First-principles data

Calculations on Ni(dmap)2 adsorbed on Ni/Si-terminated NiSi(111) precovered with 2.6 H per nm² (1.54 nm² cell, dmap: 1-dimethylamino-2-propoxide) with rev-vdW-DF2 (remark: this method missed its lab check on clean surfaces) yield an E$_{ads}$ (negative if bound) of -3.99 eV.
With r²SCAN+rVV10, we obtain for HfO$_{2}$:Nd (Pca2₁, 6.25% cation-site substitution, 1.56% of O sites vacant for charge balance) (epitaxially strained to the (111) plane of the polar phase at 0% biaxial strain, in its own lowest-energy orientation, single Hf$_{30}$Nd$_{2}$O$_{63}$ SQS) (remark: not checked against measurements) a shortest pseudocubic lattice parameter of 5.043 Å, an intermediate pseudocubic lattice constant of 5.088 Å and a largest pseudocubic lattice parameter of 5.254 Å.
Calculations on 2H-MoS$_{2}$ (P63/mmc) substitutionally doped with tin to 7.7×10²⁰ cm⁻³ (4.17% of the molybdenum sites) (3D bulk layered phase, charge-neutral ordered dopants, undoped r2SCAN+rVV10 cell, mm2 dopant site, no spin-orbit) with HSE06 on r²SCAN+rVV10 geometries (remark: not checked against measurements; another form is close in energy, and other methods may prefer it) yield a K conduction valley energy referenced to the CBM in the undoped host of 0.001 eV.
With HSE06-D3(BJ)//r²SCAN+rVV10, we obtain for a neutral O atom on As's site in pristine GaAs(001) c(4×4)β (slab model with a 1.28 nm² lateral cell) (remark: r2SCAN+rVV10 missed its lab check; includes a rearrangement of the surface; the dopant has lost some of that site's bonds) a ΔE$_{seg}$ from layer 8 to the top layer (negative values favour segregation) of -0.01 eV, a segregation energy from the eighth atomic layer to the second atomic layer (a fourfold site next to two anions) (negative if favourable) of -0.79 eV, a segregation energy from the eighth atomic layer to the second atomic layer (a threefold site next to one anion) (negative if favourable) of -1.32 eV and a 8th-to-6th-layer segregation energy (negative if favourable) of -0.08 eV.
With DD-PBE0 on HSE06 geometries, we obtain for Si on Hf's site next to Ti on Hf's site in monoclinic HfO2 (P21/c) (charge -1, spin 1/2, about C1 symmetry, nucleus: O with 1 Ti at 2.12 Å and 3 Hf at 2.13 to 2.21 Å, 2.12 Å from the atom with the most spin) a ¹⁷O Fermi contact term of 2.58 MHz, an electron–nuclear dipolar coupling constant T for ¹⁷O (A∥ = A$_{iso}$ + 2T) of -2.33 MHz, a quadrupolar coupling constant χ of oxygen-17 of -0.83 MHz and a spin density integrated over the atom's Voronoi cell of 0.017 electrons.
With harmonic transition-state theory on rev-vdW-DF2, we obtain for CH$_{3}$CHCHC* → CH$_{2}$CHCHC* + H*, Al/Cu-terminated θ-CuAl$_{2}$(101) (remark: this method missed its lab check on barriers) a log10 of the rate constant of the forward reaction in s⁻¹ at 200 °C of 0.8, a log10 of the rate constant of the forward reaction in s⁻¹ at 300 °C of 2.9 and a log10 of the rate constant of the forward reaction in s⁻¹ at 400 °C of 4.4.
With r²SCAN+rVV10, we obtain for a shorted capacitor of polar (Pca21) Hf0.5Zr0.5O2 (001) between W(110) electrodes (8 cation planes thick, ordered alloy, bcc W strained to fit the film, abrupt single-domain model, polarization counted from cubic fluorite, with V in place of all the outermost cations and 1/2 O added for each outermost cation at its top interface, polarized toward the top interface, at the interface that the polarization points toward) (remark: not checked against measurements; the film reconstructed here) a N$_{contacts}$/A for O(film)–W(electrode) of 21.5 per nm², a minimum O(film)–W(electrode) interatomic distance d$_{min}$ of 2.01 Å, an average O–W contact length (O in the film, W in the electrode) of 2.09 Å, a N$_{contacts}$/A for V(film)–W(electrode) of 27.8 per nm², a shortest distance from a film vanadium atom to an electrode tungsten atom of 2.58 Å and a mean interfacial bond length between film V and electrode W of 3.07 Å.
Calculations on rearranged fluorinated m-ZrO$_{2}$($\bar{1}$11) with surface F, after 3.0 O/nm² are each replaced by 2 F (periodic surface cell, 1.33 nm² in area) with r²SCAN+rVV10 (remark: a rebuilt layer, which a real surface needn't reach) yield a number of broken back bonds per cell of 6.
With harmonic transition-state theory on optB88-vdW//rev-vdW-DF2, we obtain for the reaction AlH2(CH3)* → AlH(CH3)* + H* on Al/Ru-terminated RuAl(110) (remark: the same calculation in rev-vdW-DF2 missed its lab check on barriers; a bond is so stretched that an adsorbate may be little more than its pieces) a log10 of the rate constant of the forward reaction in s⁻¹ at 200 °C of 12.2, a log10 of the rate constant of the forward reaction in s⁻¹ at 300 °C of 12.4 and a log10 of the rate constant of the forward reaction in s⁻¹ at 400 °C of 12.5.
With DD-PBE0 on HSE06 geometries, we obtain for the complex formed by a substitutional tin atom and a substitutional boron atom in cubic C (Fd$\bar{3}$m) (charge 0, spin 1/2, about C3v symmetry, nucleus: C with 4 C at 1.52 to 1.55 Å, 2.21 Å from the atom with the most spin, mean of 3 alike) an A$_{iso}$(¹³C) of 36.0 MHz, a dipolar ¹³C hyperfine coupling constant T (A∥ = a$_{iso}$ + 2T) of 5.32 MHz and a spin density integrated over the atom's Voronoi cell of 0.043 electrons.
With r²SCAN ΔSCF on r²SCAN+rVV10 geometries, we obtain for a W atom (in Cl2H2O2W; bonded to 2 O and 2 Cl, and to 2 O of the surface) of the adsorbed product of the step O-WCl3(OH)* + H2O → O-WCl2(OH)2* + HCl (earlier: WCl5 binds at O-H and loses Cl as HCl, then H2O replaces the grafted group's Cl with OH, releasing HCl) on α-cristobalite SiO$_{2}$ (101) with silanol number α$_{OH}$ = 4.9 nm⁻² (single silanols) (surface coverage 0.61 nm⁻²) (remark: its lab check passed, but had no case like this; its calibration, in a metal, may not carry over; the product may have lower forms; about the mean of a spin-split line; less sure for a transition metal in a compound) a W 4f7/2 binding energy (referenced to the vacuum level of the adsorbate-free surface, calibrated to one measured line) of 41.08 eV.
Calculations on COOH on the cymene-covered Ru(0001) surface (0.6 cymene nm⁻²) (1.59 nm² cell, cymene: p-cymene) with rev-vdW-DF2 (remark: this method missed its lab check on clean surfaces) yield a reaction energy to form it from the gases H$_{2}$O, CH$_{4}$ and H$_{2}$ of 0.89 eV.
With harmonic transition-state theory on optB88-vdW//rev-vdW-DF2, we obtain for the reaction SiH2I2* → SiH2I* + I* on Ni-terminated δ-Ni2Si(100) (axes b < a < c) precovered with 2.9 CH2CHCH2 per nm² (1.05 nm² cell) (remark: the same calculation in rev-vdW-DF2 missed its lab check on clean surfaces' barriers; the layer rearranges into a higher form than its reference, and a lower one may exist; the barrier may be too high, as the path starts above the reactants' lowest state; the saddle has no imaginary mode on a rigid slab; the barrier may be too low, as DFT didn't follow the whole path) a log10 of the reverse rate constant in s⁻¹ at 300 °C, per site at unit coverages of -2.2.
With HSE06 ΔSCF on r²SCAN+rVV10 geometries, we obtain for an O atom (in a molecule with no bond to the surface; bonded to H and C; accepting an H bond from N, donating an H bond to N) of intact adsorbed EtOH on amorphous Si$_{3}$N$_{4}$ with NH$_{2}$ and NH surface densities of 4.3 and 4.3 nm⁻², respectively (surface coverage 0.86 nm⁻²) (remark: not checked against measurements; one small patch, and a learned potential made the glass; the surface is metastable, as it has a lower form) an O 1s binding energy shift referenced to O bonded to H and C in gaseous ethanol of -2.38 eV.
Calculations on the gas-phase protolysis InCp + CH3C(O)OH → In(CH3C(O)O) + CpH with PBE0-D3(BJ)//ωB97X-D3(BJ) yield a ΔH$_{rxn}$ at 298 K of 6.7 kJ/mol.
Calculations on Rh(C2H4)2(acac) adsorbed on Rh(111) precovered with 7.6 CO per nm² (1.57 nm² cell, acac: acetylacetonate) with RPBE//rev-vdW-DF2 (remark: the same calculation in rev-vdW-DF2 missed its lab check on clean surfaces) yield an E$_{ads}$ (negative if bound) of 2.56 eV.